Relaxed structures from a DFT study of the ligand transfer F* + WCl6 → Cl* + WFCl5, which hands Cl to a top Hf atom (originally bonded to 6 F) on HfF4(100)

They can include metastable forms and reference structures, such as a clean host or a free molecule. Learned potentials proposed many of the starting structures, and made any amorphous part.

A slab (6 Cl, 128 F, 32 Hf and 1 W atoms), relaxed in r2SCAN+rVV10 with the first 54 atoms held:
167
Lattice="12.5099 0 0 -3.1301 12.1119 0 0 0 32.5" pbc="T T F"
F 6.862 3.337 6
F -0.847 4.198 6.009
F -0.958 9.393 6
F 3.844 10.254 6.009
F 12.185 1.041 6.611
F 3.534 3.062 6.595
F 4.365 7.097 6.611
F 8.224 9.118 6.595
F 9.27 5.714 6.898
F 1.45 11.769 6.898
F 7.005 0.626 7.086
F -0.815 6.682 7.086
F 9.272 3.13 7.294
F 1.452 9.186 7.294
Hf 7.364 2.529 7.61
Hf 10.753 4.718 7.566
Hf -0.456 8.585 7.61
Hf 2.933 10.774 7.566
F 1.586 2.205 8.095
F 6.276 8.261 8.095
F 4.196 5.037 8.199
F 8.885 11.093 8.199
F 5.468 2.561 8.308
F 10.158 8.617 8.308
F 11.482 2.902 8.389
F 3.661 8.958 8.389
Hf -0.117 1.059 8.47
Hf 3.429 3.119 8.461
Hf 4.573 7.115 8.47
Hf 8.118 9.175 8.461
F 7.421 4.031 8.985
F -0.319 5.206 9.028
F -0.399 10.087 8.985
F 4.371 11.262 9.028
F 1.973 4.347 9.243
F 6.662 10.404 9.243
F 10.512 0.708 9.254
F 3.602 1.217 9.28
F 8.157 1.512 9.276
F 6.129 6.044 9.302
F 2.691 6.764 9.254
F 8.292 7.274 9.28
F 0.337 7.568 9.277
F -1.691 12.1 9.302
F 9.638 5.04 9.384
F 1.818 11.096 9.384
F 0.243 1.979 10.409
F 4.248 3.604 10.396
Hf 7.881 5.522 10.368
Hf 1.084 5.927 10.354
F 4.932 8.034 10.41
F 8.938 9.661 10.396
Hf 0.06 11.578 10.368
Hf 5.774 11.983 10.354
F 7.162 0.309 11.425
F 6.287 4.6 11.411
F 2.78 5.401 11.415
F -0.669 6.359 11.404
F -1.537 10.659 11.413
F 7.469 11.458 11.413
F 4.665 0.4 11.498
F 2.289 0.925 11.516
F 9.435 1.513 11.521
F 8.667 3.914 11.466
F 0.61 4.203 11.452
F 9.353 6.44 11.509
F 6.98 6.98 11.522
F 1.619 7.564 11.519
F 0.834 9.968 11.459
F 5.301 10.259 11.451
F 0.004 0.391 12.347
Hf 0.917 2.274 12.334
Hf 4.387 4.43 12.313
F 4.692 6.449 12.346
Hf 5.604 8.327 12.334
Hf 9.074 10.484 12.311
F 2.787 3.085 12.364
F 7.471 9.142 12.37
F 5.17 2.576 12.735
F 11.424 2.568 12.721
F 3.603 8.631 12.703
F 9.856 8.627 12.732
F 2.503 10.811 13.048
Hf 5.951 0.714 13.115
F 7.554 2.06 13.122
Hf 9.431 2.867 13.132
F 10.345 4.752 13.093
Hf 10.659 6.766 13.108
F -0.268 8.125 13.075
Hf 1.61 8.925 13.122
F 0.903 3.617 13.932
F 5.703 4.775 13.92
F -0.194 5.79 13.924
F 5.573 9.677 13.931
F -2.125 10.816 13.921
F 4.016 0.507 13.985
F 9.721 0.966 14.018
F 1.621 1.222 14.023
F 8.094 4.203 13.996
F 3.179 4.912 13.975
F 8.719 6.597 13.998
F 1.92 7.055 14.038
F 6.294 7.281 14.044
F 0.257 10.225 14.027
F 7.861 10.976 13.969
F 4.434 11.823 13.973
F 6.043 1.461 15.045
F -1.713 7.497 15.034
F 2.377 9.284 15.03
F 10.168 3.174 15.062
Hf 1.439 5.27 15.086
Hf 7.171 5.694 15.09
Hf 6.107 11.321 15.073
Hf -0.672 11.74 15.087
F 7.044 9.716 15.998
F 0.679 0.011 16.12
F 8.301 0.78 16.138
F 2.297 3.664 16.061
F 6.766 3.898 16.148
F -0.191 4.422 16.134
F 8.93 5.211 16.181
F 5.403 5.966 16.191
F 0.505 6.818 16.177
F -1.118 9.983 16.198
F 4.557 10.445 16.208
F 1.058 11.25 16.198
F 2.846 1.173 16.409
F 2.807 6.07 16.432
F 7.512 7.199 16.439
F 7.445 12.111 16.465
Hf 6.868 2.005 16.97
Hf 10.457 4.109 16.991
Hf -0.943 8.063 16.971
F 9.548 8.434 17.044
Hf 2.633 10.155 16.973
F 3.549 8.287 17.132
F 11.505 2.279 17.183
F 4.877 2.481 17.176
F 6.168 0.06 17.273
F 8.778 2.905 17.267
F 0.938 8.969 17.257
F 10.896 6.121 17.356
Hf 12.025 0.43 17.835
Hf 4.261 6.5 17.848
Hf 7.634 8.831 17.828
Hf 2.842 2.662 17.886
F 5.795 7.84 18.118
F 8.989 10.555 18.093
F 3.75 4.53 18.15
F 1.311 1.117 18.382
F 1.33 3.664 18.496
F 6.548 10.253 18.527
F 6.936 1.991 18.848
F -1.007 8.256 18.838
F 2.717 10.118 18.847
F 10.487 4.06 18.868
Cl 6.332 5.209 19.122
F 8.242 8.014 19.421
F 11.17 0.685 19.482
F 3.586 2.054 19.511
F 3.401 6.88 19.478
Cl 8.581 5.704 21.354
Cl 5.877 7.461 21.441
Cl 4.182 4.731 21.522
Cl 6.861 3.05 21.553
W 6.385 5.256 21.63
Cl 6.444 5.36 23.869

A slab (6 Cl, 128 F, 32 Hf and 1 W atoms), relaxed in r2SCAN+rVV10 with the first 54 atoms held:
167
Lattice="12.5099 0 0 -3.1301 12.1119 0 0 0 32.5" pbc="T T F"
F 6.862 3.337 6
F -0.847 4.198 6.009
F -0.958 9.393 6
F 3.844 10.254 6.009
F 12.185 1.041 6.611
F 3.534 3.062 6.595
F 4.365 7.097 6.611
F 8.224 9.118 6.595
F 9.27 5.714 6.898
F 1.45 11.769 6.898
F 7.005 0.626 7.086
F -0.815 6.682 7.086
F 9.272 3.13 7.294
F 1.452 9.186 7.294
Hf 7.364 2.529 7.61
Hf 10.753 4.718 7.566
Hf -0.456 8.585 7.61
Hf 2.933 10.774 7.566
F 1.586 2.205 8.095
F 6.276 8.261 8.095
F 4.196 5.037 8.199
F 8.885 11.093 8.199
F 5.468 2.561 8.308
F 10.158 8.617 8.308
F 11.482 2.902 8.389
F 3.661 8.958 8.389
Hf -0.117 1.059 8.47
Hf 3.429 3.119 8.461
Hf 4.573 7.115 8.47
Hf 8.118 9.175 8.461
F 7.421 4.031 8.985
F -0.319 5.206 9.028
F -0.399 10.087 8.985
F 4.371 11.262 9.028
F 1.973 4.347 9.243
F 6.662 10.404 9.243
F 10.512 0.708 9.254
F 3.602 1.217 9.28
F 8.157 1.512 9.276
F 6.129 6.044 9.302
F 2.691 6.764 9.254
F 8.292 7.274 9.28
F 0.337 7.568 9.277
F -1.691 12.1 9.302
F 9.638 5.04 9.384
F 1.818 11.096 9.384
F 0.243 1.979 10.409
F 4.248 3.604 10.396
Hf 7.881 5.522 10.368
Hf 1.084 5.927 10.354
F 4.932 8.034 10.41
F 8.938 9.661 10.396
Hf 0.06 11.578 10.368
Hf 5.774 11.983 10.354
F 7.159 0.308 11.419
F 0.608 4.206 11.449
F 6.287 4.602 11.422
F 2.781 5.403 11.414
F -0.669 6.361 11.405
F -1.537 10.653 11.409
F 7.468 11.456 11.412
F 4.669 0.401 11.497
F 2.288 0.918 11.519
F 9.434 1.509 11.524
F 8.661 3.913 11.464
F 9.352 6.445 11.503
F 6.978 6.978 11.527
F 1.617 7.571 11.512
F 0.839 9.977 11.469
F 5.302 10.257 11.454
F 0.002 0.39 12.342
Hf 0.915 2.276 12.331
F 2.785 3.082 12.35
Hf 4.385 4.429 12.314
Hf 5.603 8.325 12.337
Hf 9.073 10.484 12.308
F 4.691 6.449 12.351
F 7.469 9.139 12.374
F 11.421 2.57 12.709
F 3.603 8.636 12.702
F 9.852 8.626 12.734
F 5.169 2.579 12.751
Hf 5.956 0.712 13.113
F 7.553 2.064 13.114
Hf 9.431 2.869 13.13
F 10.339 4.753 13.075
Hf 10.656 6.767 13.105
F -0.27 8.127 13.076
Hf 1.611 8.923 13.128
F 2.505 10.813 13.075
F 0.896 3.621 13.923
F -0.212 5.792 13.935
F 5.576 9.666 13.937
F -2.122 10.817 13.912
F 4.463 11.823 13.942
F 4.006 0.516 13.97
F 9.729 0.982 14.034
F 1.611 1.227 14.02
F 8.09 4.196 14.01
F 5.688 4.783 13.951
F 3.175 4.894 13.963
F 8.714 6.582 13.993
F 1.919 7.045 14.008
F 0.262 10.221 14.037
F 7.86 10.979 13.967
F 6.278 7.269 14.063
F 6.063 1.421 15.046
F 10.194 3.196 15.048
F -1.726 7.51 15.032
F 2.374 9.266 15.049
Hf 1.444 5.274 15.079
Hf 7.171 5.692 15.102
Hf 6.109 11.321 15.071
Hf -0.673 11.746 15.075
F 7.036 9.724 16.008
F 0.672 0.007 16.109
F 8.303 0.764 16.147
F 2.278 3.655 16.058
F 6.774 3.893 16.168
F -0.17 4.439 16.15
F 8.932 5.202 16.19
F 0.513 6.846 16.153
F -1.113 10.002 16.195
F 4.536 10.452 16.195
F 1.09 11.292 16.18
F 5.424 5.943 16.317
F 2.829 1.17 16.396
F 2.833 6.068 16.355
F 7.554 7.207 16.404
F 7.446 12.11 16.47
Hf 6.882 2.005 16.983
Hf 10.474 4.108 16.978
Hf -0.94 8.071 16.956
F 9.56 8.456 17.046
Hf 2.623 10.181 16.981
F 11.53 2.282 17.149
F 4.878 2.421 17.105
F 3.529 8.325 17.211
F 0.915 9.013 17.234
F 8.813 2.885 17.255
F 10.905 6.127 17.35
F 6.203 0.07 17.355
Hf 12.034 0.436 17.826
Hf 7.644 8.829 17.834
Hf 2.884 2.665 17.862
Hf 4.241 6.519 17.883
F 5.815 7.852 17.997
F 3.886 4.491 18.057
F 9.001 10.566 18.115
F 1.308 1.155 18.364
F 1.427 3.705 18.551
F 6.567 10.244 18.561
F 6.882 2.186 18.849
F -1.004 8.254 18.832
F 10.543 4.039 18.856
F 2.635 10.132 18.865
Cl 1.966 6.802 19.141
F 8.214 7.923 19.388
F 11.183 0.725 19.472
F 3.619 1.996 19.468
F 4.899 6.197 19.627
Cl -0.196 5.368 20.967
Cl 2.888 4.597 21.377
Cl 0.496 8.421 21.522
W 1.656 6.477 21.617
Cl 3.555 7.69 21.857
Cl 1.327 6.172 23.808

A molecule (5 Cl, 1 F and 1 W atoms), relaxed in r2SCAN+rVV10:
7
pbc="F F F"
F -1.156 -0.166 -1.476
W -0.014 -0.002 -0.018
Cl 1.619 -1.007 -1.265
Cl -1.726 0.991 1.129
Cl 0.625 2.039 -0.829
Cl -0.731 -2.055 0.693
Cl 1.383 0.199 1.766

A slab (6 Cl, 128 F, 32 Hf and 1 W atoms), relaxed in r2SCAN+rVV10 with the first 54 atoms held:
167
Lattice="12.5099 0 0 -3.1301 12.1119 0 0 0 32.5" pbc="T T F"
F 6.862 3.337 6
F -0.847 4.198 6.009
F -0.958 9.393 6
F 3.844 10.254 6.009
F 12.185 1.041 6.611
F 3.534 3.062 6.595
F 4.365 7.097 6.611
F 8.224 9.118 6.595
F 9.27 5.714 6.898
F 1.45 11.769 6.898
F 7.005 0.626 7.086
F -0.815 6.682 7.086
F 9.272 3.13 7.294
F 1.452 9.186 7.294
Hf 7.364 2.529 7.61
Hf 10.753 4.718 7.566
Hf -0.456 8.585 7.61
Hf 2.933 10.774 7.566
F 1.586 2.205 8.095
F 6.276 8.261 8.095
F 4.196 5.037 8.199
F 8.885 11.093 8.199
F 5.468 2.561 8.308
F 10.158 8.617 8.308
F 11.482 2.902 8.389
F 3.661 8.958 8.389
Hf -0.117 1.059 8.47
Hf 3.429 3.119 8.461
Hf 4.573 7.115 8.47
Hf 8.118 9.175 8.461
F 7.421 4.031 8.985
F -0.319 5.206 9.028
F -0.399 10.087 8.985
F 4.371 11.262 9.028
F 1.973 4.347 9.243
F 6.662 10.404 9.243
F 10.512 0.708 9.254
F 3.602 1.217 9.28
F 8.157 1.512 9.276
F 6.129 6.044 9.302
F 2.691 6.764 9.254
F 8.292 7.274 9.28
F 0.337 7.568 9.277
F -1.691 12.1 9.302
F 9.638 5.04 9.384
F 1.818 11.096 9.384
F 0.243 1.979 10.409
F 4.248 3.604 10.396
Hf 7.881 5.522 10.368
Hf 1.084 5.927 10.354
F 4.932 8.034 10.41
F 8.938 9.661 10.396
Hf 0.06 11.578 10.368
Hf 5.774 11.983 10.354
F 7.155 0.315 11.409
F 0.612 4.203 11.45
F 6.287 4.602 11.421
F 2.782 5.402 11.413
F -0.668 6.355 11.41
F -1.535 10.652 11.409
F 7.469 11.457 11.413
F 4.668 0.401 11.494
F 2.288 0.919 11.519
F 9.43 1.511 11.525
F 8.662 3.913 11.465
F 9.347 6.443 11.514
F 6.978 6.979 11.524
F 1.622 7.569 11.51
F 0.841 9.976 11.465
F 5.301 10.26 11.453
F 0.003 0.39 12.345
Hf 0.914 2.274 12.336
Hf 4.383 4.428 12.314
Hf 5.605 8.325 12.335
Hf 9.077 10.483 12.306
F 2.785 3.081 12.356
F 4.692 6.448 12.351
F 7.472 9.14 12.368
F 5.168 2.577 12.747
F 11.42 2.574 12.71
F 3.605 8.633 12.699
F 9.851 8.625 12.736
Hf 5.957 0.711 13.106
F 7.552 2.07 13.119
Hf 9.428 2.876 13.131
F 10.339 4.755 13.08
Hf 10.655 6.769 13.116
F -0.268 8.124 13.064
Hf 1.613 8.919 13.121
F 2.507 10.812 13.069
F 0.896 3.622 13.928
F 5.684 4.777 13.948
F -0.212 5.79 13.946
F 5.587 9.665 13.933
F -2.114 10.811 13.914
F 4.48 11.828 13.911
F 4.007 0.509 13.966
F 9.746 0.988 14.021
F 1.612 1.221 14.026
F 8.086 4.204 14.016
F 3.172 4.901 13.965
F 8.721 6.586 14.026
F 1.913 7.042 14.018
F 0.265 10.213 14.034
F 7.872 10.977 13.965
F 6.285 7.269 14.055
F 6.059 1.41 15.042
F -1.703 7.522 15.033
F 2.384 9.258 15.029
F 10.178 3.204 15.055
Hf 1.442 5.272 15.089
Hf 7.147 5.69 15.113
Hf 6.119 11.33 15.052
Hf -0.661 11.735 15.078
F 2.29 3.649 16.048
F 7.044 9.734 16.011
F 8.308 0.784 16.114
F -2.454 12.1 16.117
F 6.754 3.879 16.166
F -0.178 4.43 16.152
F 8.894 5.207 16.226
F 0.522 6.825 16.182
F -1.084 10 16.214
F 4.552 10.482 16.161
F 1.112 11.272 16.175
F 5.418 5.96 16.299
F 2.83 1.155 16.4
F 2.849 6.062 16.384
F 7.515 7.225 16.427
F 10.57 0.016 16.456
Hf 6.879 1.991 16.972
Hf 10.461 4.118 16.984
Hf -0.928 8.071 16.976
F 9.562 8.463 17.037
Hf 2.66 10.147 16.964
F 4.877 2.398 17.114
F 3.679 8.314 17.077
F 11.513 2.29 17.164
F 0.965 8.982 17.245
F 6.218 0.054 17.346
F 8.802 2.885 17.261
F 10.89 6.133 17.342
Hf 12.024 0.442 17.816
Hf 7.625 8.814 17.828
Hf 2.874 2.656 17.856
Hf 4.185 6.505 17.92
F 3.908 4.471 18.053
F 8.925 10.566 18.098
F 5.847 7.695 18.219
F 1.292 1.165 18.36
F 1.438 3.721 18.525
F 6.47 10.17 18.539
F 6.893 2.176 18.846
F -0.988 8.27 18.84
F 2.77 10.085 18.836
F 10.511 4.061 18.862
Cl 2.43 6.912 19.412
F 8.337 8.042 19.401
F 11.155 0.7 19.459
F 3.601 1.956 19.455
F 5.226 5.78 19.656
Cl 7.935 5.229 20.397
Cl 5.517 3.333 21.28
W 5.998 5.517 21.528
Cl 6.23 7.774 21.51
Cl 3.868 5.813 22.268
Cl 6.931 5.289 23.536

A slab (6 Cl, 128 F, 32 Hf and 1 W atoms), relaxed in r2SCAN+rVV10 with the first 54 atoms held:
167
Lattice="12.5099 0 0 -3.1301 12.1119 0 0 0 32.5" pbc="T T F"
F 6.862 3.337 6
F -0.847 4.198 6.009
F -0.958 9.393 6
F 3.844 10.254 6.009
F 12.185 1.041 6.611
F 3.534 3.062 6.595
F 4.365 7.097 6.611
F 8.224 9.118 6.595
F 9.27 5.714 6.898
F 1.45 11.769 6.898
F 7.005 0.626 7.086
F -0.815 6.682 7.086
F 9.272 3.13 7.294
F 1.452 9.186 7.294
Hf 7.364 2.529 7.61
Hf 10.753 4.718 7.566
Hf -0.456 8.585 7.61
Hf 2.933 10.774 7.566
F 1.586 2.205 8.095
F 6.276 8.261 8.095
F 4.196 5.037 8.199
F 8.885 11.093 8.199
F 5.468 2.561 8.308
F 10.158 8.617 8.308
F 11.482 2.902 8.389
F 3.661 8.958 8.389
Hf -0.117 1.059 8.47
Hf 3.429 3.119 8.461
Hf 4.573 7.115 8.47
Hf 8.118 9.175 8.461
F 7.421 4.031 8.985
F -0.319 5.206 9.028
F -0.399 10.087 8.985
F 4.371 11.262 9.028
F 1.973 4.347 9.243
F 6.662 10.404 9.243
F 10.512 0.708 9.254
F 3.602 1.217 9.28
F 8.157 1.512 9.276
F 6.129 6.044 9.302
F 2.691 6.764 9.254
F 8.292 7.274 9.28
F 0.337 7.568 9.277
F -1.691 12.1 9.302
F 9.638 5.04 9.384
F 1.818 11.096 9.384
F 0.243 1.979 10.409
F 4.248 3.604 10.396
Hf 7.881 5.522 10.368
Hf 1.084 5.927 10.354
F 4.932 8.034 10.41
F 8.938 9.661 10.396
Hf 0.06 11.578 10.368
Hf 5.774 11.983 10.354
F 7.154 0.316 11.408
F 6.286 4.602 11.422
F 2.782 5.403 11.413
F -0.667 6.355 11.413
F -1.535 10.651 11.408
F 7.469 11.457 11.414
F 4.668 0.401 11.494
F 2.287 0.916 11.521
F 9.43 1.512 11.525
F 8.66 3.915 11.468
F 0.612 4.203 11.451
F 9.348 6.445 11.513
F 6.978 6.978 11.524
F 1.621 7.572 11.505
F 0.84 9.976 11.464
F 5.3 10.26 11.453
F 0.002 0.391 12.347
Hf 0.914 2.274 12.335
Hf 4.384 4.428 12.314
Hf 5.605 8.324 12.335
Hf 9.078 10.484 12.305
F 2.784 3.079 12.351
F 4.692 6.447 12.352
F 7.471 9.14 12.367
F 5.169 2.577 12.747
F 11.421 2.577 12.709
F 3.605 8.633 12.698
F 9.849 8.626 12.741
Hf 5.959 0.71 13.104
F 7.553 2.069 13.117
Hf 9.429 2.875 13.133
F 10.334 4.756 13.081
Hf 10.652 6.769 13.118
F -0.27 8.123 13.068
Hf 1.611 8.919 13.117
F 2.509 10.812 13.069
F 0.897 3.619 13.932
F -0.219 5.787 13.95
F 5.59 9.666 13.931
F -2.112 10.817 13.914
F 4.483 11.83 13.912
F 4.009 0.512 13.966
F 9.751 0.987 14.021
F 1.614 1.223 14.029
F 8.085 4.198 14.027
F 5.683 4.776 13.951
F 3.17 4.892 13.961
F 8.716 6.583 14.024
F 1.909 7.037 14.005
F 0.265 10.216 14.031
F 7.877 10.974 13.967
F 6.283 7.268 14.058
F 6.059 1.416 15.042
F -1.711 7.522 15.038
F 2.384 9.255 15.023
F 10.186 3.205 15.056
Hf 1.441 5.272 15.085
Hf 7.144 5.69 15.118
Hf 6.125 11.327 15.053
Hf -0.659 11.738 15.078
F 7.044 9.732 16.016
F 8.315 0.784 16.109
F 2.292 3.659 16.067
F -2.447 12.103 16.125
F 6.749 3.885 16.179
F -0.173 4.431 16.158
F 8.898 5.212 16.227
F 0.526 6.83 16.176
F -1.093 9.998 16.208
F 4.555 10.485 16.152
F 1.109 11.273 16.169
F 5.414 5.965 16.307
F 2.869 6.068 16.342
F 2.839 1.162 16.405
F 7.511 7.227 16.43
F 10.575 0.014 16.462
Hf 6.888 1.986 16.964
Hf 10.464 4.12 16.986
Hf -0.927 8.072 16.976
Hf 2.661 10.149 16.951
F 4.888 2.397 17.143
F 3.695 8.325 17.05
F 9.56 8.457 17.064
F 11.518 2.289 17.169
F 0.961 8.994 17.229
F 6.214 0.048 17.324
F 8.803 2.888 17.252
F 10.899 6.135 17.345
Hf 12.032 0.443 17.821
Hf 7.615 8.806 17.841
Hf 2.884 2.66 17.869
Hf 4.16 6.519 17.909
F 3.926 4.486 18.065
F 8.912 10.566 18.11
F 5.834 7.679 18.229
F 1.308 1.165 18.367
F 1.451 3.726 18.546
F 6.451 10.164 18.532
F 6.934 2.089 18.843
F -0.977 8.282 18.84
F 2.782 10.076 18.824
F 10.509 4.058 18.861
Cl 2.259 6.919 19.237
F 8.282 8.009 19.421
F 11.191 0.709 19.476
F 3.611 2.031 19.499
F 5.049 5.91 19.771
Cl 5.982 3.535 21.168
Cl 3.046 4.68 21.531
Cl 7.209 6.409 21.695
W 5.129 5.522 21.785
Cl 4.268 7.617 21.96
Cl 5.193 5.145 23.98

A slab (1 Cl, 127 F and 32 Hf atoms), relaxed in r2SCAN+rVV10 with the first 54 atoms held:
160
Lattice="12.5099 0 0 -3.1301 12.1119 0 0 0 32.5" pbc="T T F"
F 6.862 3.337 6
F -0.847 4.198 6.009
F -0.958 9.393 6
F 3.844 10.254 6.009
F 12.185 1.041 6.611
F 3.534 3.062 6.595
F 4.365 7.097 6.611
F 8.224 9.118 6.595
F 9.27 5.714 6.898
F 1.45 11.769 6.898
F 7.005 0.626 7.086
F -0.815 6.682 7.086
F 9.272 3.13 7.294
F 1.452 9.186 7.294
Hf 7.364 2.529 7.61
Hf 10.753 4.718 7.566
Hf -0.456 8.585 7.61
Hf 2.933 10.774 7.566
F 1.586 2.205 8.095
F 6.276 8.261 8.095
F 4.196 5.037 8.199
F 8.885 11.093 8.199
F 5.468 2.561 8.308
F 10.158 8.617 8.308
F 11.482 2.902 8.389
F 3.661 8.958 8.389
Hf -0.117 1.059 8.47
Hf 3.429 3.119 8.461
Hf 4.573 7.115 8.47
Hf 8.118 9.175 8.461
F 7.421 4.031 8.985
F -0.319 5.206 9.028
F -0.399 10.087 8.985
F 4.371 11.262 9.028
F 1.973 4.347 9.243
F 6.662 10.404 9.243
F 10.512 0.708 9.254
F 3.602 1.217 9.28
F 8.157 1.512 9.276
F 6.129 6.044 9.302
F 2.691 6.764 9.254
F 8.292 7.274 9.28
F 0.337 7.568 9.277
F -1.691 12.1 9.302
F 9.638 5.04 9.384
F 1.818 11.096 9.384
F 0.243 1.979 10.409
F 4.248 3.604 10.396
Hf 7.881 5.522 10.368
Hf 1.084 5.927 10.354
F 4.932 8.034 10.41
F 8.938 9.661 10.396
Hf 0.06 11.578 10.368
Hf 5.774 11.983 10.354
F 7.153 0.311 11.406
F 6.285 4.602 11.413
F 2.78 5.4 11.414
F -0.666 6.363 11.409
F -1.535 10.656 11.411
F 7.469 11.456 11.415
F 4.664 0.394 11.5
F 2.289 0.923 11.52
F 9.436 1.51 11.522
F 8.66 3.915 11.467
F 0.612 4.203 11.455
F 9.352 6.449 11.503
F 6.978 6.98 11.52
F 1.618 7.566 11.52
F 0.84 9.972 11.468
F 5.3 10.26 11.455
F 0.002 0.391 12.345
Hf 0.915 2.272 12.334
Hf 4.385 4.428 12.311
F 4.692 6.447 12.346
Hf 5.605 8.328 12.334
Hf 9.076 10.484 12.31
F 2.784 3.084 12.369
F 7.473 9.141 12.366
F 5.168 2.573 12.734
F 11.424 2.576 12.708
F 3.605 8.631 12.708
F 9.856 8.629 12.735
Hf 5.963 0.711 13.107
F 7.555 2.068 13.1
Hf 9.432 2.87 13.13
F 10.332 4.756 13.073
Hf 10.651 6.769 13.11
F -0.267 8.123 13.092
Hf 1.612 8.924 13.129
F 2.512 10.812 13.073
F 0.897 3.611 13.939
F 5.697 4.764 13.925
F -0.213 5.777 13.928
F 5.591 9.664 13.94
F -2.115 10.819 13.919
F 4.485 11.831 13.916
F 4.012 0.52 13.983
F 9.745 0.987 14.029
F 1.601 1.219 14.036
F 8.087 4.185 14.025
F 3.176 4.915 13.972
F 8.707 6.579 13.992
F 1.916 7.043 14.03
F 6.293 7.273 14.035
F 0.271 10.231 14.031
F 7.872 10.971 13.973
F 6.076 1.429 15.031
F 10.191 3.21 15.046
F -1.739 7.497 15.035
F 2.381 9.263 15.041
Hf 1.428 5.266 15.075
Hf 7.153 5.69 15.09
Hf 6.121 11.324 15.071
Hf -0.663 11.744 15.087
F 8.306 0.781 16.133
F 2.332 3.681 16.053
F 0.487 6.828 16.146
F 7.031 9.741 16.053
F 6.743 3.922 16.186
F -0.166 4.427 16.162
F 8.902 5.223 16.203
F 5.376 6.008 16.176
F -1.072 9.981 16.195
F 4.531 10.49 16.157
F 1.092 11.28 16.197
F -2.441 12.056 16.166
F 2.812 1.17 16.412
F 7.505 7.231 16.412
F 10.574 0.029 16.462
F 2.763 6.083 16.452
Hf 6.879 2.013 16.97
Hf 10.459 4.122 16.982
Hf -0.937 8.069 16.975
Hf 2.647 10.175 16.974
F 11.507 2.285 17.136
F 4.867 2.424 17.05
F 3.707 8.34 17.11
F 9.56 8.488 17.071
F 8.795 2.9 17.246
F 0.981 8.956 17.238
F 6.202 0.076 17.346
F 10.884 6.134 17.346
Hf 12.019 0.459 17.832
Hf 4.189 6.518 17.838
Hf 2.927 2.687 17.87
Hf 7.61 8.743 17.874
F 4.104 4.514 18.118
F 8.776 10.574 18.149
F 1.262 1.284 18.349
F 5.946 7.334 18.347
F 1.595 3.875 18.54
F 6.268 9.929 18.53
F 6.841 2.221 18.829
F 10.543 4.035 18.848
F -0.958 8.264 18.837
F 2.731 10.089 18.84
F 3.648 1.94 19.435
F 8.323 8 19.443
F 11.144 0.747 19.459
Cl 3.054 6.871 19.81
